PtNb5 (C2/m)
functional: DFT-PBEsol
N(E) within ~0.2 eV of E_F: 0.812 states/eV per atom
Hill shear modulus: 66.24 GPa
Young's modulus E in the Hill approximation: 179.5 GPa
Hill-averaged Poisson ratio: 0.355
polycrystalline longitudinal elastic wave velocity v_l: 5.253 km s⁻¹
transverse acoustic velocity v_T in polycrystalline form: 2.490 km s⁻¹

H2V2O5 (C2/m), -2.4% biaxial strain in the (001) plane
functional: DFT-PBEsol
N(E) within ~0.2 eV of E_F: 0.321 states/eV per atom
spin polarization around the Fermi energy: 66.00 %
maximum local spin moment: 0.898 μ_B
strain energy E_s: 10.26 meV per atom
average in-plane stress (tensile positive): -6.839 GPa

VTe2 (P6_3mc)
functional: vdW-DF2
N(E) within ~0.2 eV of E_F: 0.825 states/eV per atom
spin polarization around the Fermi energy: 57.19 %
maximum local spin moment: 1.397 μ_B

Y2TaNbSn2 (P-4m2), +3% shear strain between [110] and [001]
functional: MVS
N(E) within ~0.2 eV of E_F: 0.929 states/eV per atom

SnHf2O (Fdd2), at 2 GPa
functional: MS-PBEl
N(E) within ~0.2 eV of E_F: 0.270 states/eV per atom

GaZn3Au4Ca2 (P-4m2), -1.5% uniaxial strain along [110]
functional: DFT (r2SCAN)
remark: doubtful
N(E) within ~0.2 eV of E_F: 0.398 states/eV per atom

Hg8Mg (I4/mmm)
functional: DFT (r2SCAN)
N(E) within ~0.2 eV of E_F: 0.313 states/eV per atom

nickeline (NiAs) (P63/mmc), +2.25% biaxial strain in the (0001) plane, other dimensions held
functional: DFT (r2SCAN)
N(E) within ~0.2 eV of E_F: 0.564 states/eV per atom
average v_F: 5.524 10⁵ m/s
strain energy E_s: 14.40 meV per atom
average in-plane stress (tensile positive): 6.916 GPa